Computed values

* BrF3 in Cmc21: PBE+D3(BJ) hole mass (harmonic mean over directions) 2.099 m_e